{"compound": "Gd impurity replacing Zr at the 180° DW on (010) in the polar o-phase (Pca2_1) of ZrO₂", "system": "tetragonal order retained and polar layers in registry across the DW, defect charge -1, site (0, 0, 0) of the nonpolar reference cell, 1 defect/54 Å² of DW, DW propagation by intra-tetrahedral O displacement", "method": "HSE06 on r²SCAN+rVV10 geometries", "remark": "not checked against measurements", "ΔE‡ for motion of the undefected domain wall, same area of wall [eV]": 0.041}
{"compound": "Al impurity replacing Zr at the 180° DW on (010) in the polar o-phase (Pca2_1) of ZrO₂", "system": "Pbca-like wall, tetragonal mode reversed, polar layers in registry, charge state -1, defect at (0, 0, 0) in the nonpolar parent cell, one defect per 54 Å² of wall, wall motion with O passing through the cation plane", "method": "PBEsol on r²SCAN+rVV10 geometries", "remark": "not checked against measurements", "ΔE‡ for motion of the undefected domain wall, same area of wall [eV]": 0.650}
{"compound": "Al in place of Hf paired with a vacancy of O at the 180° domain wall on (010) in polar orthorhombic (Pca21) HfO2", "system": "with the tetragonal pattern reversed and the polar layers in register, which is locally Pbca, charge +1, defect at (0, 0, 0) and (0.25, -0.25, -0.25) of the non-polar parent's cell, 3-fold O site, one defect per 53 Å² of wall, wall moving with oxygen staying in its cation tetrahedron", "method": "HSE06 on r²SCAN+rVV10 geometries", "remark": "not checked against measurements", "ΔE‡ for motion of the undefected domain wall, same area of wall [eV]": 1.934}
{"compound": "N impurity replacing O at the 180° DW on (010) in the polar o-phase (Pca2_1) of HfO₂", "system": "with the tetragonal pattern kept and the polar layers in register, at -1% biaxial strain across the polar axis, charge -1, defect at (0.25, 0.75, 0.25) of the non-polar parent's cell, 3-fold O site, one defect per 53 Å² of wall, wall moving with oxygen staying in its cation tetrahedron", "method": "LDA on r²SCAN+rVV10 geometries", "remark": "not checked against measurements", "ΔE‡ for motion of the undefected domain wall, same area of wall [eV]": 0.128}
{"compound": "La impurity replacing Hf at the 180° DW on (010) in the polar o-phase (Pca2_1) of HfO₂", "system": "with the tetragonal pattern reversed and the polar layers in register, which is locally Pbca, charge -1, defect at (0, 0, 0) of the non-polar parent's cell, one defect per 53 Å² of wall, wall moving with oxygen staying in its cation tetrahedron", "method": "LDA on r²SCAN+rVV10 geometries", "remark": "not checked against measurements", "ΔE‡ for motion of the undefected domain wall, same area of wall [eV]": 1.975}
{"compound": "Y impurity replacing Hf at the 180° DW on (010) in the polar o-phase (Pca2_1) of Hf₀.₅Zr₀.₅O₂", "system": "wall preserving the tetragonal pattern and polar-layer registry, alternating cation layers stacked along c, defect of charge -1 at (0, 0, 0) in the nonpolar parent cell, one per 53 Å² of wall, oxygen shifting only within its metal tetrahedron as the wall advances", "method": "HSE06 on r²SCAN+rVV10 geometries", "remark": "not checked against measurements", "ΔE‡ for motion of the undefected domain wall, same area of wall [eV]": 0.145}
{"compound": "H in place of O at the 180° domain wall on (010) in polar orthorhombic (Pca21) HfO2", "system": "with the tetragonal pattern kept and the polar layers in register, charge +1, defect at (0.25, 0.75, 0.25) of the non-polar parent's cell, 3-fold O site, one defect per 53 Å² of wall, wall moving with oxygen staying in its cation tetrahedron", "method": "PBEsol on r²SCAN+rVV10 geometries", "remark": "not checked against measurements", "ΔE‡ for motion of the undefected domain wall, same area of wall [eV]": 0.234}
{"compound": "defect associate of a vacant Al site and O replacing N at the 180° (101̄0) domain boundary in wurtzite-type AlN", "system": "zigzag inversion domain boundary (IDB*), charge state q = -2, defect at fractional coordinates (0.333, 0.667, 0) and (0.333, 0.667, -0.5) of the non-polar parent cell, one defect per 93 Å² of wall, planar wall motion", "method": "HSE06 on r²SCAN+rVV10 geometries", "remark": "not checked against measurements", "ΔE‡ for motion of the undefected domain wall, same area of wall [eV]": 3.071}
{"compound": "V_O point defect at the 180° DW on (110) in o-Hf₀.₅Zr₀.₅O₂ (Pca2_1)", "system": "with the tetragonal pattern reversed and the polar layers in register, cations ordered in planes that alternate along c, charge +2, defect at (0.25, 0.75, 0.25) of the non-polar parent's cell, 3-fold O site, one defect per 74 Å² of wall, wall moving with oxygen crossing the cation plane", "method": "HSE06 on r²SCAN+rVV10 geometries", "remark": "not checked against measurements; depends on the cell's width", "ΔE‡ for motion of the undefected domain wall, same area of wall [eV]": 0.283}
{"compound": "vacancy of Pb at the head-to-tail 90° domain wall on (101) in tetragonal PbTiO3", "system": "charge state -2, defect at fractional coordinates (0, 0, 0) of the nonpolar parent cell, one defect per 89 Å² of domain wall", "method": "PBEsol on r²SCAN+rVV10 geometries", "remark": "not checked against measurements; a lower bound", "ΔE‡ for motion of the undefected domain wall, same area of wall [eV]": 0.047}
{"compound": "Al impurity replacing Hf at the 180° DW on (010) in the polar o-phase (Pca2_1) of Hf₀.₅Zr₀.₅O₂", "system": "with the tetragonal pattern kept and the polar layers in register, cations ordered in planes that alternate along c, at -2% biaxial strain across the polar axis, charge -1, defect at (0, 0, 0) of the non-polar parent's cell, one defect per 53 Å² of wall, wall moving with oxygen staying in its cation tetrahedron", "method": "r²SCAN on r²SCAN+rVV10 geometries", "remark": "not checked against measurements", "ΔE‡ for motion of the undefected domain wall, same area of wall [eV]": 0.078}
{"compound": "Nd-for-Li substitution at a (112̄0)-plane 180° domain wall in the R3c phase of LiNbO₃", "system": "Y wall, defect charge +2 e, site (0.25, 0.25, 0.25) of the paraelectric rhombohedral parent cell, A_wall = 82 Å² per defect", "method": "PBEsol on r²SCAN+rVV10 geometries", "remark": "not checked against measurements", "ΔE‡ for motion of the undefected domain wall, same area of wall [eV]": 0.172}